Calculated properties

[DFT (r2SCAN)] monoclinic Ca₃Sn₂PbTe₆ (space group C2/m, no. 12), +1% biaxial strain in the (001) plane: volume = 33 Å³ per atom
[r²SCAN+SOC] hexagonal ScCu₂Al₃ (space group P6/mmm, no. 191): volume = 16 Å³ per atom
[DFT (PBEsol)] hexagonal Ti₂MoB₆ (space group P6/mmm, no. 191): K0 = 288 GPa
[r²SCAN+D3(BJ)] Zr3S2Se4 (space group R3), -2% uniaxial strain along [0001]: average strain perpendicular to the loading direction = 0.130 %